Simulation summary

| Formula | System | Functional | Remark | Scatter (1σ) of the core-level Ga 2p binding-energy shift (over 14 sites where that is Ga) [eV] | Scatter (1σ) of the core-level Zn 2p binding-energy shift (over 8 sites where that is Zn) [eV] |
|---|---|---|---|---|---|
| amorphous InGaZnO4 (cooled at 270 K/ps) | nearest metal to an H on metal at an O vacancy holding one H (charge +1) | r2SCAN ΔSCF | not checked against measurements; a learned potential made the glass; some sites include a lasting rearrangement of the glass | 0.39 | 0.37 |